Calculations on nickel manganite (NiMn₂O₄) [Imma] with r2SCAN+U yield a spontaneous magnetization of 0.94 T. In the lab, NiMn2O4 (phase not stated) shows a saturation moment per atom of 0.25 μB (4.2 K, cation distribution parameter y = 0.93). With r²SCAN, we obtain for Sc2Mn12GaGe11 [P-6m2] a spontaneous magnetization of 0.017 T and a spin polarization at EF of -18 %. With r2SCAN+U, we obtain for Mn₂VO₆ [P4₂/mnm] a spontaneous magnetization of 0.95 T. Calculations on K₃AgU₂S₆ [C2/m] with r2SCAN+rVV10 yield a spontaneous magnetization of 0.15 T and a spin polarization at EF of 100 %. With r2SCAN+rVV10, we obtain for Rb₃CrS₃ [P1̄] a spontaneous magnetization of 0.084 T. Calculations on Sr₁₉Cu₁₉O₄₁ [Cmmm] with r²SCAN yield a spontaneous magnetization of 0.006 T and a spin polarization at EF of -29 %. With r²SCAN, we obtain for Ce₂Rh₃Bi₅ [Cmc2₁] a spontaneous magnetization of 0.008 T and a spin polarization at EF of 29 %. Calculations on Mn₃O(SeO₃)₃ [C2/m] with r2SCAN+U yield a spontaneous magnetization of 0.16 T and a spin polarization at EF of -31 %.